According to GGA-PBEsol, Ge2N8PbSi3 (space group Pm) has a mean Pb-site bond distance (CN = 4) of 2.100 Å.